Computed values

Ca2LaGeN [P4/mbm], (101) surface by r2SCAN → work function 2.04 eV
Zr8Tc [No. 148], (2-1-13) slab by r2SCAN → work function 4.09 eV
PtCu3 [Pm-3m], (110) surface by r2SCAN → work function 4.71 eV
HgBi2 [No. 164], (0001) slab by r2SCAN+rVV10 → work function 4.03 eV
Sr3LaO4 [No. 221], (1 1 0) slab by r2SCAN → work function 2.41 eV
MgHf2N3 [No. 71], (1 3 0) slab by r2SCAN → work function 1.92 eV
Pt2Sn3Sb [No. 224], (2 1 1) slab by r2SCAN → work function 4.33 eV
TiWRe2 [Fm-3m], (110) surface by r2SCAN → work function 4.84 eV